First-principles data

Task: estimate the r2SCAN+rVV10 result for the HfSe₂/In₂S₃ heterobilayer with polar α-In₂Se₃-type In₂S₃ (1×1 on 1×1 cells, the polar layer strained to fit, the polar layer's dipole towards HfSe2, which lies on its fourfold side) (remark: not checked against measurements).
Answer: E_VBM(Γ) − E_vac (top side) -5.528 eV, layer 1 character of the valence-band maximum (bottom layer = 1) 100 %, layer 2 character of the valence-band maximum (bottom layer = 1) 0.00 %, energy of the conduction band bottom at M with the top-side vacuum level set to zero -4.986 eV, layer-resolved CBM weight (layer 1, numbered bottom to top) 1 % and layer-resolved CBM weight (layer 2, numbered bottom to top) 99 %

Task: estimate the r2SCAN+rVV10 result for a free-standing (100) film of 8 cation layers cut from tetragonal (P42/nmc) Hf0.5Zr0.5O2 (indexed on a 3.6 × 3.6 × 5.2 Å cell, Hf and Zr in alternate planes, with 1 H2O taken up on each face per 37 Å² cell) (remark: not checked against measurements; it may have no barrier to the lower form; sensitive to the arrangement of H; only metastable).
Answer: layer-averaged bond length for cation layer 7 (layer 1 at the face with the higher vacuum level) 2.168 Å and layer-averaged bond length for cation layer 8 (layer 1 at the face with the higher vacuum level) 2.090 Å

Task: estimate the r2SCAN+rVV10 result for the etch step (*O)2SiF2 + HF(g) + H2O(g) → (*O)SiF3 + *OH + H2O(g) (HF breaking the Si-O back bond, with H2O as the proton's relay) on a-SiO₂ with 4.1 F atoms/nm² (at the Si that starts bonded to F at 1.56, F at 1.58, O at 1.60 and O at 1.61 Å, whose 1.61 Å bond breaks, 1.45 nm² cell) (remark: one edge is a state of the slab's back; one patch of a glass that a learned potential made; one site of one small amorphous model; the surface is metastable, as it has a lower form).
Answer: calculated thin-slab bandgap (before the etch step, surface states included) 6.49 eV and calculated HOMO–LUMO gap of the thin slab after the step (including surface states, any gaseous product removed) 6.49 eV

Q: What does ωB97M(2)//PBE0-D3(BJ) give for the gas-phase reaction cyclo[CH(SiI3)CHCHCHCH] → cyclo[CH(SiI2)CHCHCHCH] + I (remark: not checked against measurements)?
A: The ΔH_rxn at 298 K is 298.0 kJ mol⁻¹.

Task: estimate the r2SCAN+rVV10 result for the reaction Al(hfac)2* + Hhfac(g) → Al(hfac)3* + H* (on O) at a top Al atom (originally bonded to 3 O) on adsorbate-free amorphous Al₂O₃ (1.11 nm² cell) (remark: not checked against measurements; a state may be metastable; crowded by its periodic images; one patch of a glass that a learned potential made).
Answer: energy change on ligand uptake -1.53 eV

Task: estimate the r2SCAN+rVV10 result for O/W(110) with 14.2 O atoms nm⁻² adsorbed on the originally clean surface (0.85 nm² cell).
Answer: mean net atomic charge (Bader) of added O with 3 W neighbours -1.07 e and r(O-W), average bond length for added O atoms bonded to 3 W 2.049 Å

Q: What does ωB97X-D3(BJ) give for the gas-phase oxidative addition Co(CO)2(NO) + Si2H6 → Co(SiH3)2(CO)2(NO) (remark: spin-contaminated)?
A: The Hirshfeld charge q_Co in reactant 1 is 0.10 e.

Task: estimate the rev-vdW-DF2 result for AlI₃ adspecies on the Al termination of CuAl₂(001) (theta phase) (remark: this method missed its lab check on binding energies; some starts fell apart, so it may be short-lived).
Answer: Gibbs adsorption energy within the harmonic approximation at 200 °C and 10 Pa -0.84 eV, Gibbs adsorption energy within the harmonic approximation at 300 °C and 10 Pa -0.57 eV and Gibbs adsorption energy within the harmonic approximation at 400 °C and 10 Pa -0.31 eV

Task: estimate the scalar-relativistic Hartree-Fock result for an isolated pair of neutral Tc and In atoms (lowest electronic state found, head-on collision, by centre-of-mass energy) (remark: not checked against measurements).
Answer: distance of closest approach r_0 at E = 1 eV 2.395 Å, distance of closest approach r_0 at E = 3 eV 2.114 Å, distance of closest approach r_0 at E = 10 eV 1.816 Å, distance of closest approach r_0 at E = 30 eV 1.538 Å, distance of closest approach r_0 at E = 100 eV 1.215 Å and distance of closest approach r_0 at E = 300 eV 0.943 Å

Task: estimate the harmonic transition-state theory on r2SCAN+rVV10//rev-vdW-DF2 result for the loss of one F atom from adsorbed MoF₆ to the Mo(110) surface, leaving MoF₅* and F*, at a fluorine precoverage of 7.1 atoms per nm² (1.12 nm² cell) (remark: the same calculation in rev-vdW-DF2 missed its lab check on clean surfaces' barriers; the layer rearranges into a higher form than its reference, and a lower one may exist; no saddle, as the path falls straight to the products; further bonds break past the saddle).
Answer: log10 of the probability of reaction per impinging gas molecule at 300 °C, provided the layer does not block it 0.0

Task: estimate the r2SCAN on HSE06 geometries result for the point defect Ru_{Hf} in m-hafnium oxide (charge 0, spin 1, about C1 symmetry, nucleus: O with 3 Hf at 2.15 to 2.28 Å and 1 Ru at 2.19 Å, 2.19 Å from the atom with the most spin) (remark: in a test radical the isotropic part was over 25% off the all-electron value).
Answer: isotropic ¹⁷O HFCC -6.22 MHz and anisotropic part b of the ¹⁷O hyperfine interaction (A∥ = a_iso + 2b) -2.16 MHz

Task: estimate the HSE06 on r2SCAN geometries result for an O atom (bonded to 1 In and 2 Zn; to 1 In and 3 Zn without the defect; 3.56 Å from the defect) at an O vacancy holding two H (charge 0; as two H on metals; the missing O was bonded to 3 In; nearest metals In at 2.0 Å, In at 2.3 Å, In at 2.8 Å, Zn at 3.5 Å and Zn at 3.6 Å) in amorphous oxide of In and Zn in the atomic ratio 1:5 (remark: such values missed their lab check; a learned potential made the glass).
Answer: ¹⁷O C_Q 4.19 MHz

Task: estimate the harmonic transition-state theory on r2SCAN+rVV10//rev-vdW-DF2 result for the reaction Ir(hfac)* → Ir(CF3C(O)CC(CF3)O)* + H* on Ir(111) (hfac: hexafluoroacetylacetonate) (remark: the same calculation in rev-vdW-DF2 missed its lab check on barriers).
Answer: log10(k_f/s⁻¹) at 200 °C 3.4, log10(k_f/s⁻¹) at 300 °C 5.0, log10(k_f/s⁻¹) at 400 °C 6.1 and 300 °C reverse rate constant per site at unit coverages, log10(k/s⁻¹) 1.2

Q: What does ωB97M-V//r2SCAN+rVV10 give for tetraisopropoxohafnium adsorbed on amorphous Ta₂O₅ surface bearing 4.7 OH groups per nm² (1.27 nm² cell) (remark: not checked against measurements; one patch of a glass that a learned potential made; the adsorbed molecule has a nearly broken bond; the slab has a lower form)?
A: The molecular E_ads, negative for exothermic adsorption is -3.23 eV.

Task: estimate the transition-state theory on optB88-vdW//r2SCAN+rVV10 result for MoCl5 adsorbed on a full inhibitor layer of trimethoxy(propyl)silane (bound by Si(nPr)(OMe)3 → SiC6H15O3* + ½ H2; 1.8 per nm²) on Pt (111), bare (1.67 nm² cell, gas at 10 Pa) (remark: not checked against measurements; it binds more strongly between the inhibitors; the adsorbed precursor is ionized, so this holds only at about one per cell; with estimated vibrations).
Answer: log10 of the equilibrium fractional coverage of the molecular (non-dissociated) precursor state at 400 °C, ignoring its reactions -3.7

Q: What does r2SCAN ΔSCF on r2SCAN+rVV10 geometries give for a surface Ga atom (bonded to 3 N, and to O of the adsorbate; 0.1 Å below the adsorbate-free surface's top heavy atom) beside reacted acetic acid (split into C2H3O2 (on Ga) and H (on N)) on bare, unpassivated (101̄0) GaN (coverage 1.01 per nm²) (remark: its lab check passed, but had no case like this; its calibration, in a metal, may not carry over; other products may be lower)?
A: The Ga 2p3/2 binding energy (referenced to the vacuum level of the adsorbate-free surface, calibrated to one measured line) is 1122.41 eV.

Task: estimate the r2SCAN+rVV10//rev-vdW-DF2 result for the reaction CH3CH2CH2* → CH3CH2CH* + H* on Ru/Si-terminated CsCl-type RuSi(110) (remark: the same calculation in rev-vdW-DF2 missed its lab check).
Answer: reaction barrier measured from the adsorbed reactant 0.66 eV

Task: estimate the LAK on r2SCAN geometries result for F-43m GaAs containing 6.9×10²⁰ cm⁻³ of Be_Ga defects (3.12% of Ga sites) (periodic array of neutral dopants, at the undoped r2SCAN lattice, no spin-orbit coupling) (remark: not checked against measurements).
Answer: ε_v − ε_F for the undoped host with a jellium background at matched hole concentration 0.221 eV

Task: estimate the ωB97M-V//ωB97X-D3(BJ) result for gaseous NBr (name: nitrogen monobromide).
Answer: Br 4p contribution to the orbital occupied by the extra electron in the fragmented anion 95 % and rms radius of the added electron's orbital after fragmentation of the anion 1.4 Å

Task: estimate the RPBE//r2SCAN+rVV10 result for the removal of one surface atom as H2O(g) on pristine rutile TiO₂(110) after adsorption of 7.8 HF/nm² (1.15 nm² cell) (remark: not checked against measurements; a rebuilt layer, which a real surface needn't reach; an upper bound; sensitive to the slab's thickness).
Answer: lowest-energy removal cost among the sites examined, any ligands taken off the surface 0.26 eV

Task: estimate the r2SCAN-D4//ωB97X-D3(BJ) result for the gas-phase dissociative ionization e⁻ + Al(OiPr)2 → Al(OiPr) + OiPr⁺ (rearranged) + 2 e⁻ (remark: not checked against measurements).
Answer: reaction threshold energy from thermochemistry at 0 K 8.58 eV

Q: What does LAK on r2SCAN geometries give for an O atom (bonded to 2 In, 1 Ga and 1 Zn; 2.83 Å from the defect) at an O vacancy holding one H (charge +1; as H on metal; the missing O was bonded to 3 In; nearest metals In at 2.1 Å, In at 2.1 Å, In at 2.1 Å, Ga at 3.5 Å and In at 3.8 Å) in amorphous mixed oxide of indium, gallium and zinc in the atomic proportions 3:1:1 (remark: such values missed their lab check; a learned potential made the glass)?
A: The ¹⁷O C_Q is 2.35 MHz.

Task: estimate the ωB97X-D3(BJ) (ωB97X-V for some structures) result for the reactant complex of the gas-phase oxidative addition Ru(cymene) + HCl → RuH(cymene)Cl (triplet; cymene: p-cymene).
Answer: entropy change from the isolated reactants at 298 K and 1 bar -124.9 J/(mol K)

Task: estimate the rev-vdW-DF2 result for N(CH₃)₂ transfer from adsorbed Al(N(CH₃)₂)3 to the Al/Ni-terminated NiAl(110) surface to leave adsorbed Al(N(CH₃)₂)2 (remark: this method puts whole depositions too far uphill).
Answer: energy of reaction with all species adsorbed separately 0.36 eV

Q: What does r2SCAN on PBEsol geometries give for Al randomly substituted for Rh in rhodium aluminide (Pm3̄m) (11.8 per 100 lattice sites, or 24% of the Rh sites) (remark: a cell changed shape, which a film might not allow)?
A: The approximate Rh share of the projected DOS at the Fermi level is 89 % and the approximate Al share of the projected DOS at the Fermi level is 11 %.

Q: What does r2SCAN-D4//ωB97X-D3(BJ) give for the gas-phase dissociative electron attachment e⁻ + TaMeCl2 → TaMeCl + Cl⁻ (remark: not checked against measurements; a ground state's spin is unsure)?
A: The reaction threshold energy from thermochemistry at 0 K is 1.61 eV.

Task: estimate the rev-vdW-DF2 result for NH₃* dissociation to NH₂* + H* on the IrAl(110) surface exposing both Al and Ir (remark: this method missed its lab check).
Answer: reaction barrier measured from the adsorbed reactant 1.06 eV and transition-state level on the energy profile, with the gas-phase reactant as zero 0.12 eV

Q: What does CCSD(T)//ωB97X-D3(BJ) give for the reaction C₂H₅I(g) → CH₃CHI(g) + H(g) (parent molecule: iodoethane) (remark: not checked against measurements)?
A: The energy required to break the bond at T = 0 K is 4.17 eV.

Task: estimate the HISS result for N on O's site in amorphous In-Ga-Zn oxide (In:Ga:Zn = 2:1:1) (at an O site originally bonded to Ga at 1.83 Å, Ga at 1.88 Å, In at 2.12 Å) (remark: a learned potential made the glass; not checked against measurements, and a related check on crystals missed; a single hole may be bound too weakly; one site in one model).
Answer: (0/+1) defect level below the bottom of the conduction band 1.16 eV, (-1/0) defect level below the bottom of the conduction band 0.98 eV, (0/+1) defect level above the top of the valence band 2.07 eV and (-1/0) defect level above the top of the valence band 2.25 eV

Task: estimate the DFT (r2SCAN) result for an H atom (of a hydroxyl; nearest O at 0.981 and 2.02 Å; its O has Ga at 1.90 Å (which has 5 O), Zn at 1.96 Å (4 O)) at interstitial H (charge -1; as a hydroxyl; nearest metals Zn at 2.4 Å, Ga at 2.5 Å, Zn at 3.0 Å, In at 3.2 Å and Ga at 3.3 Å) in amorphous mixed oxide of indium, gallium and zinc in the atomic proportions 4:2:3 (remark: such values missed their lab check, which had only other elements; a learned potential made the glass; it may ionize in a larger cell; metals trap two of the electrons, and in HSE06 such forms are almost never as stable as charge +1; includes a lasting rearrangement of the glass).
Answer: nuclear quadrupole coupling constant C_Q of ²H 0.249 MHz and asymmetry parameter η of the electric field gradient tensor 0.08

Task: estimate the ωB97M-V//ωB97X-D3(BJ) result for gaseous RuF3Cl (name: chlorotrifluororuthenium) (remark: a ground state's spin is unsure).
Answer: energy change of the anion on relaxation from the neutral geometry -0.45 eV

Q: What does r2SCAN+rVV10 give for Ga,F-codoped polar orthorhombic Hf₀.₅Zr₀.₅O₂ (Pca2₁) with Ga on 6.25% of cation sites and F on 3.12% of anion sites (stress-free, one quasi-random Hf15Zr15Ga2O62F2 cell, uniform polarization reversal with the polar and spacer layers swapping roles)?
A: The average relative displacement of anions and cations on polarization reversal is 0.514 Å and the effective charge per anion over the polarisation reversal path is -1.91 e.